Formula	Symmetry	Case	Functional	Result
Pt3S8Sn	C2/m	lattice fixed to that of SnPt3Se8	HSE	computed Eg 1.67 eV
Ba3NdZn4	P4/mmm	-	GGA-PBEsol	net magnetic moment μ 0.47 μB per atom